Simulation summary

NbCu2TlS4 (#40) | r²SCAN (remark: doubtful) | hole mass (harmonic mean over directions): 1.204 m_e